Computed values

compound; case; theory; remark; result
low-density a-InGaZnO₄ (ρ = 5.53 g/cm³); "O atom (bonded to 3 In and 1 Zn; 2.88 Å from the defect) at an O vacancy holding one H (charge -1; as H on metal; the missing O was bonded to 3 In and 1 Ga; nearest metals Ga at 2.0 Å, In at 2.2 Å, In at 2.3 Å, In at 2.7 Å and In at 3.0 Å)"; r2SCAN; "not checked against measurements; a learned potential made the glass; metals trap two of the electrons, and in HSE06 such forms are almost never as stable as charge +1; without the cell's charged background, about 0.2 eV higher per unit of positive charge; with the core hole its sign may differ"; "initial-state contribution to the O 1s binding energy shift from the average over O atoms in the defect-free film 0.42 eV; initial-state O 1s core-level binding energy shift relative to the same atom in the defect-free structure 0.00 eV"
the gas-phase dissociative ionization e⁻ + GaF2(NH2) → GaF(NH2) + F⁺ + 2 e⁻; -; B2GP-PLYP-D3(BJ)//ωB97X-D3(BJ); not checked against measurements; minimum energy thermochemically required for the reaction at 0 K 22.79 eV
a-SiO₂ (4.1 OH/nm²); "reaction O-[C3H9Si]* + Ru(EtCp)2 → O-Ru(EtCp)* + [C3H9Si]EtCp (Ru(EtCp)2 = bis(ethylcyclopentadienyl)ruthenium) at a full inhibitor layer of (diethylamino)trimethylsilane (bound by SiMe3(NEt2) + H* → SiC3H9* + C4H11N; 2.8 per nm²), less one molecule per cell,, 1.45 nm² cell"; r2SCAN+rVV10; "not checked against measurements; one patch of a glass that a learned potential made; the slab has a lower form"; "final-state energy with products adsorbed, relative to reactants at infinite separation 2.68 eV; ΔE, separated reactants → separated products 3.60 eV"
baddeleyite-type hafnium oxide; silicon substituting for hafnium, net spin 0 μB at charge 0 and 1 μB at charge -1, in a metastable form at charge 0; r2SCAN; such energies were too low in their lab check; vertical optical ionization energy, electron to the conduction band, initial charge state -1 2.69 eV